| formula | case | method | remark | IR intensity gained per cell (single-line equivalent at equal height) [km/mol] |
|---|---|---|---|---|
| α-cristobalite SiO2(101) with 4.9 single silanols per nm² | gain peak (mostly the O-H stretch of weakly hydrogen-bonded OH bonded to Si; the lower in wavenumber of 2 such) in the infrared difference spectrum (after less before, reacting groups only, field normal to the surface, 20 cm-1 line width) of the step O-H* + HfI4 → O-HfI3* + HI, 1.6 nm² cell | r²SCAN+rVV10 | not checked against measurements; the product may have lower forms | 120 |